DFT results

At the r2SCAN level, Ta3V8W in P3m1 shows a unscreened plasma energy of free electrons of 2.92 eV, a least unscreened plasma energy over polarisations of 2.04 eV, a lowest plasmon of 20.88 eV, a sunlight absorbed by an opaque piece of 38 %, a daylight through a 10 nm film of 11 % and a width of hyperbolic range of 0.00 eV.